Simulation summary

Formula  Symmetry  Case  Theory  Result
In4NAs3  P3m1  -  LDA  density of states within about 0.2 eV of the Fermi level 0.102 states/eV per atom
TiRhPdGa  F-43m  on the lattice of MnRhPdGa  WC  density of states within about 0.2 eV of the Fermi level 0.855 states/eV per atom; mean Fermi velocity 2.719 10⁵ m/s
Au4Li4Ge  I4/mmm  -  r²SCAN+SOC  density of states within about 0.2 eV of the Fermi level 0.299 states/eV per atom
AlNb4Mo5  P4/mmm  -  r2SCAN  density of states within about 0.2 eV of the Fermi level 0.755 states/eV per atom
ordered AuTe0.5S0.5  Cmc2_1  -  HSEsol  density of states within about 0.2 eV of the Fermi level 0.191 states/eV per atom
Cs5KAs2  P-6m2  -  PBEsol  density of states within about 0.2 eV of the Fermi level 0.257 states/eV per atom
VCu8  I4/mmm  -  r2SCAN  density of states within about 0.2 eV of the Fermi level 0.467 states/eV per atom; spin polarisation near the Fermi level 23.74 %; largest spin moment on one atom 2.127 μB
ordered Hf0.125Zr0.875  Immm  -  r2SCAN  density of states within about 0.2 eV of the Fermi level 0.973 states/eV per atom